Simulation summary

Calculations on 4H-SiC (P63mc) with N on 2.08% of the C sites (1.0×10²¹ cm⁻³) (periodic array of neutral dopants, site beside 4 Si (quasi-cubic), at the undoped r2SCAN lattice, site symmetry 3m, no spin-orbit coupling) with LAK on r²SCAN geometries (remark: not checked against measurements; another form is close in energy, and other methods may prefer it) yield a dopant scattering potential for electrons (rms matrix element times cell volume, between states 1.18 Å⁻¹ apart and 0.00 eV from the band edge) of 64 eV Å³.
Calculations on the Fd-3m germanium host with lead impurities at 3.12% occupancy of the Ge site (1.4×10²¹ cm⁻³) (periodic arrangement of neutral dopant atoms, undoped bulk r2SCAN cell dimensions, without spin-orbit coupling, E_CBM evaluated at L) with DFT-r2SCAN (remark: not checked against measurements) yield a dopant scattering potential for electrons (rms matrix element times cell volume, between states 1.11 Å⁻¹ apart and 0.03 eV from the band edge) of 10 eV Å³.
With LAK on r²SCAN geometries, we obtain for monoclinic β-Ga2O3 (C2/m) with 2.5% of the Ga atoms replaced by Ta (9.5×10²⁰ cm⁻³) (neutral dopant in a periodic supercell, site coordinated by 6 O, undoped r2SCAN lattice parameters, without SOC) (remark: not checked against measurements) a dopant scattering potential for electrons (rms matrix element times cell volume, between states 0.67 Å⁻¹ apart and 1.19 eV from the band edge) of 15 eV Å³.
With HSE06 on r²SCAN geometries, we obtain for GaAs (F-43m) with N on 3.12% of the As sites (6.9×10²⁰ cm⁻³) (periodic array of neutral dopants, at the undoped r2SCAN lattice, no spin-orbit coupling) (remark: not checked against measurements) a dopant scattering potential for electrons (rms matrix element times cell volume, between states 0.96 Å⁻¹ apart and 0.42 eV from the band edge) of 290 eV Å³.
Calculations on N-doped 3C-SiC (F-43m, 7.6×10²⁰ cm⁻³, 1.56% of C sites substituted) (non-SOC calculation, ordered array of neutral impurities, host at its undoped r2SCAN lattice constants) with LAK on r²SCAN geometries (remark: not checked against measurements) yield a dopant scattering potential for electrons (rms matrix element times cell volume, between states 1.44 Å⁻¹ apart and 0.00 eV from the band edge) of 56 eV Å³.
Calculations on 3C-SiC:Sb (F-43m, [Sb] = 1.8×10²¹ cm⁻³, 3.7% of Si sites) (non-SOC calculation, ordered array of neutral impurities, host at its undoped r2SCAN lattice constants) with HSE06 on r²SCAN geometries (remark: not checked against measurements) yield a dopant scattering potential for electrons (rms matrix element times cell volume, between states 0.96 Å⁻¹ apart and 0.89 eV from the band edge) of 5 eV Å³.
Calculations on Si3Ge (P-4m2) with As on 6.25% of the Ge sites (7.5×10²⁰ cm⁻³) (ordered alloy, periodic array of neutral dopants, at the undoped r2SCAN lattice, no spin-orbit coupling) with HSE06 on r²SCAN geometries (remark: not checked against measurements) yield a dopant scattering potential for electrons (rms matrix element times cell volume, between states 0.57 Å⁻¹ apart and 0.21 eV from the band edge) of 27 eV Å³.
Calculations on InGaZnO4:Al (R3m, 11.1% substitution on the In site, [Al] = 1.4×10²¹ cm⁻³) (crystal with separate Ga and Zn layers, neutral dopants in a periodic supercell, undoped r2SCAN lattice parameters, without SOC) with TASK on r²SCAN geometries (remark: not checked against measurements) yield a dopant scattering potential for electrons (rms matrix element times cell volume, between states 0.73 Å⁻¹ apart and 1.51 eV from the band edge) of 56 eV Å³.
Calculations on SiGe (space group F-43m) doped with 3.7×10²⁰ cm⁻³ Sn occupying 1.56% of the Ge sublattice (neutral dopants arranged periodically in an ordered alloy, fixed undoped r2SCAN cell, without spin-orbit interaction) with TASK on r²SCAN geometries (remark: not checked against measurements) yield a dopant scattering potential for electrons (rms matrix element times cell volume, between states 0.57 Å⁻¹ apart and 0.04 eV from the band edge) of 14 eV Å³.
With HSE06 on r²SCAN geometries, we obtain for GaAs (F-43m) with 6.25% of the As atoms replaced by Te (1.4×10²¹ cm⁻³) (non-SOC calculation, ordered array of neutral impurities, host at its undoped r2SCAN lattice constants) (remark: not checked against measurements) a dopant scattering potential for electrons (rms matrix element times cell volume, between states 1.11 Å⁻¹ apart and 0.41 eV from the band edge) of 11 eV Å³.
Calculations on InAs (space group F-43m) doped with 6.6×10²⁰ cm⁻³ Te occupying 3.7% of the As sublattice (periodic doping, neutral charge state, lattice vectors held at pristine r2SCAN+rVV10 values, SOC off) with HSE06 on r²SCAN geometries (remark: not checked against measurements) yield a dopant scattering potential for electrons (rms matrix element times cell volume, between states 0.60 Å⁻¹ apart and 1.21 eV from the band edge) of 25 eV Å³.
With LAK on r²SCAN geometries, we obtain for InGaZnO4 (space group R3m) with 6.25% Sn substitution on the Zn sublattice (7.7×10²⁰ cm⁻³) (crystal with separate Ga and Zn layers, neutral dopants in a periodic supercell, undoped r2SCAN lattice parameters, without SOC) (remark: not checked against measurements; its carriers just fill a band of the ordered array, and might be free in a random alloy) a dopant scattering potential for electrons (rms matrix element times cell volume, between states 0.60 Å⁻¹ apart and 1.09 eV from the band edge) of 210 eV Å³.
With DFT-r2SCAN, we obtain for heavily doped Ge (Fd-3m) with P substituting for 1.85% of the host atoms (8.1×10²⁰ cm⁻³) (periodic arrangement of neutral dopant atoms, undoped bulk r2SCAN cell dimensions, without spin-orbit coupling, E_CBM evaluated at L) (remark: not checked against measurements) a dopant scattering potential for electrons (rms matrix element times cell volume, between states 0.64 Å⁻¹ apart and 0.25 eV from the band edge) of 65 eV Å³.
With TASK on r²SCAN geometries, we obtain for InAs (F-43m) with 6.25% of the In atoms replaced by Tl (1.1×10²¹ cm⁻³) (periodic doping, neutral charge state, lattice vectors held at pristine r2SCAN+rVV10 values, SOC off) (remark: not checked against measurements) a dopant scattering potential for electrons (rms matrix element times cell volume, between states 1.03 Å⁻¹ apart and 1.19 eV from the band edge) of 84 eV Å³.
With HSE06 on r²SCAN geometries, we obtain for SiGe (space group F-43m) doped with 3.7×10²⁰ cm⁻³ Bi occupying 1.56% of the Ge sublattice (neutral dopants arranged periodically in an ordered alloy, fixed undoped r2SCAN cell, without spin-orbit interaction) (remark: not checked against measurements) a dopant scattering potential for electrons (rms matrix element times cell volume, between states 0.57 Å⁻¹ apart and 0.04 eV from the band edge) of 34 eV Å³.
Calculations on 4H-SiC (space group P6₃mc) in which N replaces 2.78% of the C atoms (1.3×10²¹ cm⁻³) (neutral dopant in a periodic supercell, hexagonal site with 4 Si neighbors, undoped r2SCAN lattice parameters, 3m site symmetry, without SOC) with TASK on r²SCAN geometries (remark: not checked against measurements; another form is close in energy, and other methods may prefer it) yield a dopant scattering potential for electrons (rms matrix element times cell volume, between states 0.79 Å⁻¹ apart and 0.40 eV from the band edge) of 20 eV Å³.
With TASK on r²SCAN geometries, we obtain for InP (space group F-43m) doped with 3.1×10²⁰ cm⁻³ Se occupying 1.56% of the P sublattice (periodic doping, neutral charge state, lattice vectors held at pristine r2SCAN+rVV10 values, SOC off) (remark: not checked against measurements) a dopant scattering potential for electrons (rms matrix element times cell volume, between states 0.93 Å⁻¹ apart and 0.88 eV from the band edge) of 98 eV Å³.
With TASK on r²SCAN geometries, we obtain for heavily doped Ge (Fd-3m) with C substituting for 1.56% of the host atoms (6.8×10²⁰ cm⁻³) (periodic arrangement of neutral dopant atoms, undoped bulk r2SCAN cell dimensions, without spin-orbit coupling, E_CBM evaluated at L) (remark: not checked against measurements) a dopant scattering potential for electrons (rms matrix element times cell volume, between states 0.96 Å⁻¹ apart and 0.02 eV from the band edge) of 240 eV Å³.
With LAK on r²SCAN geometries, we obtain for InAs (F-43m) with Sn on 3.7% of the In sites (6.6×10²⁰ cm⁻³) (periodic array of neutral dopants, at the undoped r2SCAN+rVV10 lattice, no spin-orbit coupling) (remark: not checked against measurements) a dopant scattering potential for electrons (rms matrix element times cell volume, between states 0.60 Å⁻¹ apart and 1.21 eV from the band edge) of 180 eV Å³.
With LAK on r²SCAN geometries, we obtain for SiGe (space group F-43m) doped with 7.3×10²⁰ cm⁻³ Bi occupying 3.12% of the Si sublattice (neutral dopants arranged periodically in an ordered alloy, fixed undoped r2SCAN cell, without spin-orbit interaction) (remark: not checked against measurements) a dopant scattering potential for electrons (rms matrix element times cell volume, between states 0.57 Å⁻¹ apart and 0.04 eV from the band edge) of 52 eV Å³.
Calculations on In2O3:F (Ia-3, [F] = 9.5×10²⁰ cm⁻³, 2.08% of O sites) (non-SOC calculation, ordered array of neutral impurities, host at its undoped r2SCAN lattice constants) with HSE06 on r²SCAN geometries (remark: not checked against measurements) yield a dopant scattering potential for electrons (rms matrix element times cell volume, between states 0.62 Å⁻¹ apart and 1.21 eV from the band edge) of 29 eV Å³.
With HSE06 on r²SCAN geometries, we obtain for Sn-doped Si3Ge (P-4m2, 2.08% of Si sites substituted, 7.5×10²⁰ cm⁻³) (ordered alloy, periodic array of neutral dopants, site beside 2 Si and 2 Ge, at the undoped r2SCAN lattice, site symmetry mm2, no spin-orbit coupling) (remark: not checked against measurements; another form is close in energy, and other methods may prefer it) a dopant scattering potential for electrons (rms matrix element times cell volume, between states 0.57 Å⁻¹ apart and 0.21 eV from the band edge) of 17 eV Å³.
Calculations on ZnO (P63mc) at a doping level of 1.2×10²¹ cm⁻³ (2.78% substitution of Zn by Sb) (neutral impurities periodically arranged on sites of 3m symmetry, undoped crystal's r2SCAN cell dimensions, no spin-orbit interaction) with DFT-r2SCAN (remark: not checked against measurements; another form is close in energy, and other methods may prefer it) yield a dopant scattering potential for electrons (rms matrix element times cell volume, between states 0.60 Å⁻¹ apart and 1.05 eV from the band edge) of 110 eV Å³.
With LAK on r²SCAN geometries, we obtain for monoclinic β-Ga2O3 (C2/m) with 2.5% of the Ga atoms replaced by Si (9.5×10²⁰ cm⁻³) (neutral dopant in a periodic supercell, site coordinated by 4 O, undoped r2SCAN lattice parameters, without SOC) (remark: not checked against measurements) a dopant scattering potential for electrons (rms matrix element times cell volume, between states 0.67 Å⁻¹ apart and 1.19 eV from the band edge) of 2 eV Å³.
Calculations on GaAs (F-43m) with Bi on 6.25% of the As sites (1.4×10²¹ cm⁻³) (periodic array of neutral dopants, at the undoped r2SCAN lattice, no spin-orbit coupling) with DFT-r2SCAN (remark: not checked against measurements) yield a dopant scattering potential for electrons (rms matrix element times cell volume, between states 1.11 Å⁻¹ apart and 0.41 eV from the band edge) of 26 eV Å³.
Calculations on bulk SnO2 (P42/mnm) in which F substitutes for 3.12 mol% of the O (dopant density 1.7×10²¹ cm⁻³) (non-SOC calculation, ordered array of neutral impurities, host at its undoped r2SCAN lattice constants) with DFT-r2SCAN (remark: not checked against measurements) yield a dopant scattering potential for electrons (rms matrix element times cell volume, between states 0.82 Å⁻¹ apart and 1.90 eV from the band edge) of 33 eV Å³.
With LAK on r²SCAN geometries, we obtain for heavily germanium-doped 4H-SiC (P6_3mc) with 1.56% silicon-site substitution (7.6×10²⁰ cm⁻³) (neutral dopant in a periodic supercell, hexagonal site with 4 C neighbors, undoped r2SCAN lattice parameters, 3m site symmetry, without SOC) (remark: not checked against measurements; another form is close in energy, and other methods may prefer it) a dopant scattering potential for electrons (rms matrix element times cell volume, between states 1.18 Å⁻¹ apart and 0.00 eV from the band edge) of 5 eV Å³.
With TASK on r²SCAN geometries, we obtain for InGaZnO4 (space group R3m) with 6.25% Be substitution on the Zn sublattice (7.7×10²⁰ cm⁻³) (crystal with separate Ga and Zn layers, neutral dopants in a periodic supercell, undoped r2SCAN lattice parameters, without SOC) (remark: not checked against measurements) a dopant scattering potential for electrons (rms matrix element times cell volume, between states 0.60 Å⁻¹ apart and 1.09 eV from the band edge) of 19 eV Å³.
Calculations on monoclinic β-Ga2O3 (C2/m) with 1.67% of the O atoms replaced by H (9.5×10²⁰ cm⁻³) (r2SCAN cell dimensions of the dopant-free crystal, periodic neutral dopants, site 3-fold coordinated by Ga (1 of these tetrahedral), local point group m, spin-orbit effects excluded) with HSE06 on r²SCAN geometries (remark: not checked against measurements; another form is close in energy, and other methods may prefer it) yield a dopant scattering potential for electrons (rms matrix element times cell volume, between states 0.67 Å⁻¹ apart and 1.19 eV from the band edge) of 110 eV Å³.
Calculations on heavily germanium-doped 4H-SiC (P6_3mc) with 0.781% carbon-site substitution (3.8×10²⁰ cm⁻³) (dopants: neutral and periodic, site: quasi-cubic, neighbors: 4 Si, lattice: undoped r2SCAN, site symmetry: 3m, SOC: off) with TASK on r²SCAN geometries (remark: not checked against measurements; another form is close in energy, and other methods may prefer it) yield a dopant scattering potential for electrons (rms matrix element times cell volume, between states 1.18 Å⁻¹ apart and 0.00 eV from the band edge) of 15 eV Å³.
Calculations on β-Ga2O3 (C2/m) with 8.33% Hf occupancy of the Ga sublattice (N_Hf = 3.2×10²¹ cm⁻³) (neutral dopant in a periodic supercell, site coordinated by 6 O, undoped r2SCAN lattice parameters, without SOC) with DFT-r2SCAN (remark: not checked against measurements) yield a dopant scattering potential for electrons (rms matrix element times cell volume, between states 0.87 Å⁻¹ apart and 1.74 eV from the band edge) of 17 eV Å³.
With HSE06 on r²SCAN geometries, we obtain for 3C-SiC:Te (F-43m, [Te] = 3.0×10²¹ cm⁻³, 6.25% of C sites) (non-SOC calculation, ordered array of neutral impurities, host at its undoped r2SCAN lattice constants) (remark: not checked against measurements) a dopant scattering potential for electrons (rms matrix element times cell volume, between states 1.44 Å⁻¹ apart and 0.00 eV from the band edge) of 190 eV Å³.